First-principles data

rhombohedral KZnCrO₃ (R3m, #160) (start: HSE06) was studied in spin-polarised G0W0 from HSE06, where its separation between the conduction band edge and the lowest unoccupied d level in G₀W₀ starting from HSE06 equals 0.95 eV.
Within spin-polarised G0W0 from HSE06, orthorhombic RbLiMnO₂ (Amm2, #38) is found to have a separation between the conduction band edge and the lowest unoccupied d level in G₀W₀ starting from HSE06 of 2.01 eV.
Cs2CrF6 (Fm-3m) (start: HSE06) was studied in spin-polarised G0W0 from HSE06, where its separation between the conduction band edge and the lowest unoccupied d level in G₀W₀ starting from HSE06 equals 0.00 eV.
tetragonal MnB₂O₄ (I4̄, #82) (start: HSE06) was studied in spin-polarised G0W0 from HSE06, where its separation between the conduction band edge and the lowest unoccupied d level in G₀W₀ starting from HSE06 equals 0.57 eV.
LaCrO3 (R-3c) was studied in spin-polarised G0W0 from HSE06, where its separation between the conduction band edge and the lowest unoccupied d level in G₀W₀ starting from HSE06 equals 0.00 eV.
rutile NiF₂ (P4₂/mnm, #136) (start: HSE06) was studied in spin-polarised G0W0 from HSE06, where its separation between the conduction band edge and the lowest unoccupied d level in G₀W₀ starting from HSE06 equals 0.58 eV.
orthorhombic FePO₄ (Cmcm, #63) was studied in spin-polarised G0W0 from HSE06, where its separation between the conduction band edge and the lowest unoccupied d level in G₀W₀ starting from HSE06 equals 0.00 eV.
spinel CoFe2O4 (Fd-3m) (start: HSE06) was studied in spin-polarised G0W0 from HSE06, where its separation between the conduction band edge and the lowest unoccupied d level in G₀W₀ starting from HSE06 equals 0.00 eV.
Within spin-polarised G0W0 from HSE06, rock-salt CoO (Fm3̄m, #225) (start: HSE06) is found to have a separation between the conduction band edge and the lowest unoccupied d level in G₀W₀ starting from HSE06 of 0.70 eV.
Within spin-polarised G0W0 from HSE06, triclinic LiMnFe₂O₄ (P1̄, #2) (start: HSE06) is found to have a separation between the conduction band edge and the lowest unoccupied d level in G₀W₀ starting from HSE06 of 0.00 eV.
rhombohedral AgCoF₃ (R3̄c, #167) (start: HSE06) was studied in spin-polarised G0W0 from HSE06, where its separation between the conduction band edge and the lowest unoccupied d level in G₀W₀ starting from HSE06 equals 3.04 eV.
Within spin-polarised G0W0 from HSE06, AgCrSe2 (R3m) is found to have a separation between the conduction band edge and the lowest unoccupied d level in G₀W₀ starting from HSE06 of 0.00 eV.